Crystal; Space group; System; Theory; Remark; Result
VMoC2; Pmma; -; PET-MAD-S 1.6 (machine-learned potential); -; average volume per atom 10 Å³/atom
MnCaSSe; Cm; under uniaxial strain of +1.6% in the [100] direction, other dimensions fixed; PBEsol; -; magnetic moment 0.0 μB per atom
PbYPI2; P-6m2; P = 2 GPa; PBE+D3(BJ); -; average volume per atom 38 Å³/atom
Hg3SeTe2; I-4m2; -; MACE-MPA-0 (machine-learned potential); -; enthalpy of formation -0.2 eV/atom
NbZrCN; P4mm; ordered, space group P4mm, 33% unlike pairs; PET-OMAD-S (machine-learned potential); -; average volume per atom 11 Å³/atom
AlYSe3; R3c; -; PBEsol; -; computed energy gap 1.5 eV
SnZrSr2O6; P4/m; -; HSE06; -; computed E_g (direct) 5.678 eV
Pb2RuSnO6; I4/m; -; SCAN; doubtful: it includes the strain energy of another functional's geometry; enthalpy of formation -1.3 eV/atom